Computed values

AgVP2S6 (space group P2/c); r2SCAN+rVV10; magnetic moment per atom 0.00 Bohr magnetons per atom
InZnON (space group Pmc21); HSE06; calculated minimum direct band gap 1.34 eV; calculated electronic band gap Eg with SOC included 1.34 eV
ZrBa3As3 (space group Cmce); r2SCAN+rVV10; mean Bader effective charge QB of Ba 1.30 e; mean Bader effective charge QB of Zr 1.40 e; mean Bader effective charge QB of As -1.76 e
Rh5HfGe (space group P4/mmm); r²SCAN; N(EF) including spin-orbit coupling 0.73 per eV per atom